compound  case  theory  remark  energy relative to the polar orthorhombic Pca2_1 phase [meV per formula unit]
Y/W-codoped HfO₂ in the antipolar Pbca phase, 6.25 cation% Y and 3.12 cation% W  no applied stress, one SQS realization with cell contents Hf₂₉Y₂WO₆₄  HSE06 on r2SCAN+rVV10 geometries  not checked against measurements  -12.6